Calculated properties

Crystal; System; Method; Remark; Result
free-standing hexagonal BN monolayer with one B atom replaced by Zr; -; rev-vdW-DF2; such values missed their lab check; "transition level above valence band (+1/0) 1.47 eV; transition level relative to the vacuum level (+1/0) -4.51 eV"
amorphous Ga-Zn-O with Ga:Zn = 1:5; "O atom (bonded to 4 Zn; 2.97 Å from the defect) (the higher in coupling of 2 such) at an O vacancy with one H 2.3 Å away (charge -1; as H on metal; the missing O was bonded to 1 Ga and 3 Zn; the metals nearest to the vacant site are Zn at 1.3 Å, Ga at 1.5 Å, Zn at 2.0 Å, Zn at 2.4 Å and Zn at 3.5 Å)"; LAK on r²SCAN geometries; "such values missed their lab check; a learned potential made the glass; metals trap two of the electrons, and in HSE06 such forms are almost never as stable as charge +1"; quadrupole coupling C_Q of ¹⁷O 3.38 MHz
H3PO4-promoted aqueous-phase hydrolysis of the Si-N linkage in the Si(OH)3-N(CH3)SiH3 cluster representing SiCN; plus 3 explicit H2O, etchant conc. 1 M, proceeding associatively; ωB97M-V/SMD//B3LYP-D4; "this method missed its lab check; in ωB97M-V/SMD it lies below a neighboring minimum, so is no barrier from that side"; "Gibbs energy of the second transition state relative to the separated reactants (H transfer, 25 °C) 12.9 kJ/mol; Gibbs energy of the third transition state relative to the separated reactants (Si-N breaks, 25 °C) 18.1 kJ/mol"
a-HfO2 (6.7 OH/nm²); "reaction O-AlMeCl* + H2O → O-AlCl(OH)* + CH4 (co-reactant's ligand exchange; following O-H* + AlMe2Cl → O-AlMeCl* + CH4; the grafted Al is bonded to one O and one OH of the surface), simulation cell of area 1.19 nm²"; HSE06-D3(BJ)//r²SCAN+rVV10; "r2SCAN+rVV10 missed its lab check on barriers; one patch of a glass that a learned potential made; the barrier may be largely the molecule's release from another site"; "activation barrier (from the adsorbed state) 1.07 eV; transition-state energy (relative to the separated reactants) 0.32 eV; reverse barrier (from the adsorbed products) 2.32 eV"
bare zinc-blende ZnS(110); etch step HF(g) → F (on 1 Zn) + H (on 1 S), with the surface's Zn-S parted (HF splitting its H-F bond, starting over Zn and S), cell area 1.22 nm²; rev-vdW-DF2//r²SCAN+rVV10; "not checked against measurements; the product is barely a minimum"; reaction energy (from the separated reactants to the product) 0.32 eV
Ni adsorbed on free-standing single-layer GaTe; -; r²SCAN+rVV10; "the same atoms are lower as another defect; not checked against measurements"; formation energy when neutral (from fcc Ni) 1.88 eV
amorphous In-Ga-Zn oxide (In:Ga:Zn = 5:1:3); O atom (bonded to 3 In at 2.07 to 2.19 Å), defect-free, quenched sample 6; LAK on r²SCAN geometries; "such values missed their lab check; a learned potential made the glass"; quadrupole coupling C_Q of ¹⁷O 3.34 MHz
a single Mn adatom on graphene under 3% of biaxial tension; -; transition-state theory on PBEsol with r²SCAN+rVV10's prefactor; "the same calculation in r2SCAN+rVV10 missed its lab check on barriers; a closer site of lower spin may have been missed; only a scale, as the barrier is under 3 kT"; "rate per path of hopping in the easiest direction (250 °C) 1.9e+11 s⁻¹; rate per path of hopping in the easiest direction (400 °C) 3.5e+11 s⁻¹"
amorphous carbon-doped silicon oxide (SiCOH) with a methyl/Si molar ratio of unity (represented by Si22C22O33H66); reaction Si-O + H2S → Si-SH + H-O of one molecule with one Si-O bond, at a typical Si–O–Si linkage of 148°, breaking bond 1.62 Å, target Si bonded to 3 O and 1 C, leaving O to 2 Si; PBE0-D3(BJ) on r²SCAN+rVV10 geometries; "the same calculation in r2SCAN+rVV10 missed its lab check on reaction energies; the glass is a bond-switching model"; reaction energy (from the free gas and the empty glass, negative if favourable) 0.77 eV
Sc-doped antipolar orthorhombic Pbca HfO2 with 6.25% Sc on the cation sites and 1.56% charge-compensating O vacancies on the O sites; Hf30Sc2O63 SQS supercell, one configuration, matched to the polar phase's (001) plane at +3% biaxial strain, own lowest-energy orientation; DFT-LDA; not checked against measurements; "shortest edge of the pseudocubic cell 4.832 Å; middle edge of the pseudocubic cell 5.126 Å; longest edge of the pseudocubic cell 5.329 Å"
amorphous Ga2O3; "Ga atom (bonded to 4 O; 3.29 Å from the defect) at interstitial H (charge -1; as H on metal; nearest metals Ga at 1.6 Å, Ga at 2.8 Å, Ga at 2.9 Å, Ga at 3.0 Å and Ga at 3.2 Å)"; LAK on r²SCAN geometries; "such values missed their lab check; a learned potential made the glass; usually not the lowest form at this charge"; quadrupole coupling C_Q of ⁷¹Ga 22.3 MHz
amorphous SiO2 with 4.1 OH per nm²; "band of the symmetric Si-C stretch of CH3 bonded to Si (mixed with the symmetric Si-O stretch of O bonded to two Si; motion of the slab's own bonds; one mode per cell) at the reacting site after the step O-H* + SiMe3(OEt) → O-SiMe3* + EtOH, 1.5 nm² cell"; GGA-PBEsol; "such values missed their lab check in r2SCAN+rVV10; one small patch, and a learned potential made the glass; the product may have lower forms; less sure, as it couples to atoms that were held"; harmonic wavenumber 585 cm-1